Simulation summary

Q: What does HSE06 give for the SiO<sub>2</sub>/Si<sub>0.5</sub>Ge<sub>0.5</sub>(001) heterojunction with an interfacial Na interstitial (1.62×10¹⁴ per cm²) (remark: a nearly equal site gives another shift; energies inside the insulator are largely the cost of charging the slab; a lone dopant may differ; an idealized interface; this method failed its lab check)?
A: The energy relative to the main interface site (as an interstitial, in the interior of Si0.5Ge0.5) is 1.88 eV and the energy relative to the main interface site (as an interstitial, in the interface) is 0.00 eV.

Task: estimate the HSE06 result for phosphorus replacing germanium at the interface between TiGe<sub>2</sub>(010) and Ge(001) (1.24×10¹⁴ per cm²) (remark: the contact is strongly strained; an idealized interface; the same calculation in r2SCAN failed its lab check).
Answer: energy relative to the main interface site (in place of Ge, in the interior of Ge) 1.51 eV, energy relative to the main interface site (in place of Ge, in the third atomic layer of Ge) 0.61 eV, energy relative to the main interface site (in place of Ge, in the first atomic layer of TiGe2) 0.00 eV, energy relative to the main interface site (in place of Ge, in the second atomic layer of TiGe2) 0.10 eV and energy relative to the main interface site (in place of Ge, in the interior of TiGe2) 0.45 eV

Task: estimate the r²SCAN result for Bi incorporated on Ge or Si sites at the SiO<sub>2</sub>/Si<sub>0.75</sub>Ge<sub>0.25</sub>(001) heterojunction interface (1.66×10¹⁴ per cm²) (remark: energies inside the insulator are largely the cost of charging the slab; an idealized interface; this method failed its lab check).
Answer: energy relative to the main interface site (in place of Ge, in the interior of Si0.75Ge0.25) 0.04 eV, energy relative to the main interface site (in place of Si, in the interior of Si0.75Ge0.25) 0.11 eV, energy relative to the main interface site (in place of Si, in the sixth atomic layer of Si0.75Ge0.25) 0.17 eV, energy relative to the main interface site (in place of Si, in the third atomic layer of Si0.75Ge0.25) 0.20 eV, energy relative to the main interface site (in place of Ge, in the third atomic layer of Si0.75Ge0.25) 0.00 eV and energy relative to the main interface site (in place of Si, in the first atomic layer of Si0.75Ge0.25) 2.09 eV

Task: estimate the HSE06 result for Ti_Pt substitutional defect at the interface between PtSi(001) and Si(001) (0.84×10¹⁴ per cm²) (remark: an idealized interface; the same calculation in r2SCAN failed its lab check).
Answer: energy relative to the main interface site (in place of Pt, in the fourth atomic layer of PtSi) 0.00 eV and energy relative to the main interface site (in place of Pt, in the interior of PtSi) 0.93 eV

Q: What does r²SCAN give for interfacial sulfur impurity on silicon lattice sites, CoSi<sub>2</sub>(001) on Si(001), with half a monolayer of cobalt (1.69×10¹⁴ per cm²) (remark: another sort of site lies lower; the contact is strongly strained; a lone dopant may differ; an idealized interface; this method failed its lab check)?
A: The energy relative to the main interface site (in place of Si, in the interior of Si) is 1.46 eV, the energy relative to the main interface site (in place of Si, in the seventh atomic layer of Si) is 1.38 eV, the energy relative to the main interface site (in place of Si, in the third atomic layer of Si) is 0.67 eV, the energy relative to the main interface site (in place of Si, in the second atomic layer of Si) is 0.35 eV, the energy relative to the main interface site (in place of Si, in the first atomic layer of Si) is 0.16 eV and the energy relative to the main interface site (as an interstitial, in the interface) is -0.03 eV.

Q: What does HSE06 give for ErAs(001)//GaAs(001) interface (As-terminated), Ge_Ga substitutional (1.56×10¹⁴ per cm²) (remark: a lone dopant may differ; an idealized interface; the same calculation in r2SCAN failed its lab check on Si and Ge)?
A: The energy relative to the main interface site (in place of Ga, in the interior of GaAs) is 1.09 eV, the energy relative to the main interface site (in place of Ga, in the fourth atomic layer of GaAs) is 0.23 eV and the energy relative to the main interface site (in place of Ga, in the second atomic layer of GaAs) is 0.00 eV.

Task: estimate the r²SCAN result for type-A CoSi<sub>2</sub> contact on Si(111), CoSi<sub>2</sub>(111)∥Si(111), with B dopant atoms on interfacial Si sites (1.95×10¹⁴ per cm²) (remark: another sort of site lies lower; a nearly equal site gives another shift; the contact is strongly strained; a lone dopant may differ; an idealized interface; this method failed its lab check).
Answer: energy relative to the main interface site (in place of Co, in the interior of CoSi2) 0.13 eV and energy relative to the main interface site (in place of Si, in the interior of CoSi2) 0.97 eV

Q: What does r²SCAN give for Te in place of N at the interface of AlN on GaN(0001) (2.85×10¹⁴ per cm²)?
A: The energy relative to the main interface site (in place of N, in the interior of GaN) is -0.02 eV, the energy relative to the main interface site (in place of N, in the sixth atomic layer of GaN) is -0.01 eV, the energy relative to the main interface site (in place of N, in the fourth atomic layer of GaN) is 0.00 eV, the energy relative to the main interface site (in place of N, in the second atomic layer of GaN) is 0.10 eV and the energy relative to the main interface site (in place of N, in the interior of AlN) is 1.33 eV.

Task: estimate the HSE06 result for a substitutional P impurity (Ge or Si site) at the Si<sub>0.5</sub>Ge<sub>0.5</sub>-on-Si(110) interface (1.19×10¹⁴ per cm²) (remark: the alloy is an ordered stand-in).
Answer: energy relative to the main interface site (in place of Si, in the interior of Si) 0.00 eV, energy relative to the main interface site (in place of Si, in the third atomic layer of Si) 0.01 eV, energy relative to the main interface site (in place of Si, in the second atomic layer of Si) 0.00 eV and energy relative to the main interface site (in place of Ge, in the interior of Si0.5Ge0.5) 0.01 eV

Task: estimate the HSE06 result for silicon replacing germanium at the interface between Y<sub>3</sub>Ge<sub>5</sub>(0001) and Ge(111) (1.2×10¹⁴ per cm²) (remark: an idealized interface; the same calculation in r2SCAN failed its lab check).
Answer: energy relative to the main interface site (in place of Ge, in the interior of Ge) 0.01 eV, energy relative to the main interface site (in place of Ge, in the third atomic layer of Ge) 0.00 eV, energy relative to the main interface site (in place of Ge, in the second atomic layer of Ge) 0.02 eV and energy relative to the main interface site (in place of Ge, in the interior of Y3Ge5) 0.01 eV

Q: What does r²SCAN give for As_P at the Au(001)/InP(001) interface (1.43×10¹⁴ per cm²) (remark: an idealized interface; this method failed its lab check on Si and Ge)?
A: The energy relative to the main interface site (in place of P, in the interior of InP) is 0.05 eV, the energy relative to the main interface site (in place of P, in the sixth atomic layer of InP) is 0.05 eV, the energy relative to the main interface site (in place of P, in the fourth atomic layer of InP) is 0.05 eV and the energy relative to the main interface site (in place of P, in the second atomic layer of InP) is 0.00 eV.

Task: estimate the r²SCAN result for As in place of Ge or Si at the interface of Ge on Si0.25Ge0.75(001) (1.59×10¹⁴ per cm²) (remark: the alloy is an ordered stand-in).
Answer: energy relative to the main interface site (in place of Ge, in the first atomic layer of Ge) 0.04 eV and energy relative to the main interface site (in place of Ge, in the interior of Ge) 0.05 eV

Task: estimate the r²SCAN result for Te in place of Ge or Si at the interface of C49-TiSi2(010) on Si0.5Ge0.5(001) (1.62×10¹⁴ per cm²) (remark: a lone dopant may differ; an idealized interface; this method failed its lab check).
Answer: energy relative to the main interface site (in place of Si, in the interior of Si0.5Ge0.5) 2.75 eV, energy relative to the main interface site (in place of Ge, in the interior of Si0.5Ge0.5) 2.78 eV, energy relative to the main interface site (in place of Si, in the sixth atomic layer of Si0.5Ge0.5) 2.73 eV, energy relative to the main interface site (in place of Si, in the third atomic layer of Si0.5Ge0.5) 1.74 eV, energy relative to the main interface site (in place of Si, in the first atomic layer of Si0.5Ge0.5) 0.99 eV and energy relative to the main interface site (in place of Si, in the first atomic layer of C49-TiSi2) 0.00 eV

Q: What does r²SCAN give for Mg incorporated on Ga or In sites at the In<sub>0.25</sub>Ga<sub>0.75</sub>As/GaAs(001) heterojunction interface (1.56×10¹⁴ per cm²)?
A: The energy relative to the main interface site (in place of Ga, in the interior of In0.25Ga0.75As) is -0.06 eV.

Task: estimate the r²SCAN result for Se segregated at the SiO<sub>2</sub>/Si(001) interface on the Si site, roughened interface model (1.69×10¹⁴ per cm²) (remark: another sort of site lies lower; energies inside the oxide are probably several eV too high; a lone dopant may differ; an idealized interface; this method failed its lab check).
Answer: energy relative to the main interface site (in place of Si, in the interior of Si) 0.84 eV, energy relative to the main interface site (in place of Si, in the sixth atomic layer of Si) 0.92 eV, energy relative to the main interface site (in place of Si, in the third atomic layer of Si) 0.18 eV, energy relative to the main interface site (in place of Si, in the first atomic layer of Si) 0.88 eV, energy relative to the main interface site (in place of Si, in the second atomic layer of Si) 0.00 eV and energy relative to the main interface site (in place of O, in the interface) -1.40 eV

Q: What does r²SCAN give for bismuth replacing silicon at the interface between MoSi<sub>2</sub>(110) and Si(001) (1.12×10¹⁴ per cm²) (remark: a nearly equal site gives another shift; an idealized interface; this method failed its lab check)?
A: The energy relative to the main interface site (in place of Si, in the interior of Si) is 1.00 eV, the energy relative to the main interface site (in place of Si, in the seventh atomic layer of Si) is 0.80 eV, the energy relative to the main interface site (in place of Si, in the third atomic layer of Si) is 0.05 eV, the energy relative to the main interface site (in place of Si, in the second atomic layer of Si) is 0.13 eV, the energy relative to the main interface site (in place of Si, in the first atomic layer of Si) is 0.00 eV and the energy relative to the main interface site (in place of Si, in the interior of MoSi2) is 3.33 eV.